Simulation summary

silver hexathiohypodiphosphate in P-31m, No. 162 | r2SCAN+D4 | formation energy from the elements: -0.2 eV/atom
Cs2CoSiO5 in R3m, No. 160 | r2SCAN+U | mean atomic volume: 22 Å³/atom
LiNiF4 in P2_1/c, No. 14 | DFT-r2SCAN | density: 3.89 g/cm³ | E_compound − E_competing phases: -1 meV/atom | cohesive energy per atom: 4.02 eV/atom
CsFeMoF6 in C2, No. 5 | r2SCAN+U | mean atomic volume: 22 Å³/atom